compound & space group & system & theory & result \\
\hline
AlGa$_3$P$_2$As$_2$ & P3m1, trigonal & at 4 GPa & DFT-PBEsol & calculated min. direct gap 0.967 eV \\
Ga2Mn2YC & P4/mmm & - & DFT-PBEsol & lowest optical-branch frequency at the BZ center (negative for an imaginary mode) 139.0 cm^-1 \\